| formula | symmetry | method | remark | top optical phonon [cm-1] |
|---|---|---|---|---|
| HgMg5S6 | P3m1, No. 156 | PET-OMat-S (machine-learned potential) | without LO-TO splitting | 381 |